As measured, PtBi2 (pyrite, Pa-3) has a density of 13.526 g/cm³ (298 K). At the r²SCAN level, hexagonal platinum dibismuthide in P63/mmc shows a density of 11.13 g/cm³, a cohesive energy of 3.62 eV/atom and a states at Fermi level of 0.51 per eV per atom.
At the GGA-PBEsol level, cubic Ti6PtGe in Pm-3 shows a density of 7.46 g/cm³ and a states at Fermi level of 1.13 per eV per atom.
According to HSE, orthorhombic Mg2FeH4 in Cmcm has a calculated least direct gap of 2.44 eV.
At the GGA-PBEsol level, tetragonal Zr8CuCd in P4/mmm shows a formation energy of -0.08 eV/atom.
At the r²SCAN level, monoclinic K2NaRhF6 in Cc shows a formation energy of -2.57 eV/atom.
At the HSE level, Li3CoO3 in P1 shows a calculated least direct gap of 4.22 eV.
According to r²SCAN+rVV10, HgCdS2 in P3m1 has a formation energy of -0.49 eV/atom.
According to r²SCAN, trigonal Eu3Au2Zn2As4 in P-3m1 has a formation energy of -0.93 eV/atom.
According to r²SCAN+rVV10, monoclinic Li2HfS3 in C2/m has a formation energy of -1.75 eV/atom.
At the r²SCAN level, tetragonal RbLaCu2O4 in P4/mmm shows a formation energy of -1.81 eV/atom.
According to r²SCAN+U, orthorhombic NiBO3 in Cmcm has a volume of 9.5 Å³/atom.
According to r²SCAN, rhombohedral VMn4CoAl2 in R3m has a bulk modulus of 104 GPa.
At the r²SCAN level, rhombohedral Sr4MnTe5 in R-3m shows a magnetic moment of 0.00 μB/atom.
According to r²SCAN, rhombohedral SmIn4Te5 in R-3m has a formation energy of -0.68 eV/atom.
At the r²SCAN level, monoclinic V2BeP in P21/m shows a magnetic moment of 0.00 μB/atom.
At the r²SCAN level, rhombohedral Hf2CoAl3 in R-3m shows a volume of 16.2 Å³/atom.